Calculated properties

Task: estimate the PBEsol result for cubic Laves phase HfZn2.
Answer: density of states within about 0.4 eV of the Fermi level 0.925 states/eV per atom

Task: estimate the r2SCAN result for substitutional Pb on the Bi site in tetragonal NdBi2O4Br (P4/mmm, No. 123) (sublattice concentration 1/8).
Answer: density of states within about 0.4 eV of the Fermi level 0.436 states/eV per atom, spin polarisation near the Fermi level 95.95 %, net spin moment of the cell 11 μB and largest spin moment on one atom 2.511 μB

Task: estimate the r2SCAN result for a neutral Mg-on-Na antisite defect in monoclinic NaMgBO3 (C2/c, No. 15) (36-atom simulation cell, with respect to the elemental phases).
Answer: formation energy 2.76 eV

Q: What does PBE+D3 give for a nanosheet of monoclinic aluminium trichloride (AlCl3) (C2/m, No. 12) (3 ML)?
A: The ionization potential is 7.77 eV.

Task: estimate the LAK result for a neutral Ti-on-Zr antisite defect in rhombohedral ZrTiNO (R3m, No. 160) (28-atom simulation cell, with respect to the elemental phases) (remark: doubtful: it includes the strain energy of another functional's geometry).
Answer: formation energy -0.15 eV

Task: estimate the PET-MAD-S 1.6 (machine-learned potential) result for rhombohedral PbSiGe2 (R3m, No. 160).
Answer: lowest optical phonon at the zone centre (negative if imaginary) 48.21 cm⁻¹

Q: What does PBE0 give for triclinic Li2CuMoWO8 (P1, No. 1)?
A: The magnetic moment is 0.08 μB/atom.

Q: What does r2SCAN+rVV10+SOC give for the (010) surface of orthorhombic PtNiSi2 (Pmc2_1, No. 26) (slab thickness = 11.7 Å) (remark: doubtful: it includes the strain energy of another functional's geometry)?
A: The surface energy is 2.51 J/m2.

Q: What does HSE06@PBE give for the (11-20) surface of trigonal ordered Mg0.25Hg0.25Zn0.5S (P3m1, No. 156) (slab thickness = 3.9 Å)?
A: The calculated smallest direct gap is 3.485 eV.

Q: What does rSCAN give for the (11-20) surface of trigonal ordered AlAs0.5P0.5 (P3m1, No. 156) (slab thickness = 7.8 Å)?
A: The electron affinity is 3.92 eV.

Task: estimate the HSE06 result for a nanosheet of rhombohedral GeSb2Se4 (R3m, No. 160) (1-layer slab) (remark: doubtful).
Answer: ionization potential 5.82 eV

Task: estimate the PBEsol result for the (001) surface of face-centered cubic aluminium (slab thickness = 6.0 Å).
Answer: mean distance to the nearest neighbour 2.837 Å, distance between the film's outermost nuclei 4.200 Å and shortest distance between two atoms 2.837 Å

Task: estimate the r2SCAN result for a nanosheet of rhombohedral GeBiSbTe4 (R3m, No. 160) (1-layer slab).
Answer: calculated band gap 0.58 eV
As measured, bulk GeBiSbTe4 (trigonal, R-3m) has a band gap of 0.2 eV.

Q: What does PBE give for a neutral vacant O site (6-fold site) in tetragonal ordered Ba0.5Sr0.5NbO3 (P4/mmm, No. 123) (30 atoms/cell)?
A: The density of states within about 0.4 eV of the Fermi level is 0.294 states/eV per atom.

Q: What does AM05 give for a neutral Si vacancy (next to 1 Ge, 1 Si and 2 Sn) in Sn2GeSi9 (P31m) (36-atom cell, from the pure elements) (remark: doubtful: it includes the strain energy of another functional's geometry)?
A: The formation energy is 1.51 eV.

Task: estimate the PBEsol result for monoclinic ordered CdS0.5Te0.25Se0.25 (Pm, No. 6).
Answer: volume 27.8 Å³/atom